Computed values

Cu₂InMnSe₄ [I4̄2m] was studied in MACE-MPA-0 (machine-learned potential), where its bulk modulus K equals 54 GPa.
Within PET-OMat-S (machine-learned potential), Al$_4$Mo$_2$Pt$_2$Ti [C222] (at 4 GPa) is found to have a volume per atom of 15.2 A^3/atom.
BiSTe [C2/m] (+1% biaxial strain in the (001) plane) was studied in PBEsol, where its volume per atom equals 30.3 A^3/atom.
Within PBEsol, CeNF [R-3m] (+3.6% shear strain between [1-100] and [0001]) (remark: doubtful) is found to have a m$_e$* of 6.37 mₑ.